Calculated properties

When a neutral Se vacancy (Vac$_{\mathrm{Se}}$) (site 4 of 4) in Mo3 Se8 V1 (P$\bar{6}$m2) (36-atom cell) is calculated with DFT (r2SCAN), the total magnetic moment per cell is 2.972 μB and the maximum site-projected spin moment is 1.090 μB.
We ran DFT-PBEsol on Cu replacing Fe (Cu$_{\mathrm{Fe}}$) (next to 4 Fe, 4 Ni and 4 Pt) in Co1 Fe3 Ni2 Pt2 (Pmmm) (1 in 12) and found that its DOS near E$_{F}$ (about ±0.4 eV) is 0.867 states/eV per atom, its DOS spin polarization near E$_{F}$ is -36.55 %, its total magnetic moment per cell is 45.8 μB and its maximum site-projected spin moment is 2.905 μB.